First-principles data

Task: estimate the r2SCAN meta-GGA result for MgAg2GeS4 (P-42m).
Answer: lowest optical phonon at the zone centre (negative if imaginary) 33.73 cm⁻¹, mean lattice thermal conductivity at 300 K 1.247 W/(m K), lattice thermal conductivity across the c axis at 300 K 1.438 W/(m K) and mean lattice thermal conductivity at 300 K with a single isotope of each element 1.255 W/(m K)

Q: What does HSE06 hybrid DFT give for TlScF6 (R-3)?
A: The calculated smallest direct gap is 6.313 eV.

Task: estimate the HSE06+BSE result for NaSc2BiO6 (R3) (at 4 GPa).
Answer: binding energy of the lowest direct exciton 0.908 eV, energy of the lowest bright exciton 3.180 eV and refractive index at 589 nm with excitons 2.212

Q: What does r2SCAN+SOC give for BaMg2Ge2 (I4/mmm)?
A: The density of states within about 0.2 eV of the Fermi level is 0.230 states/eV per atom.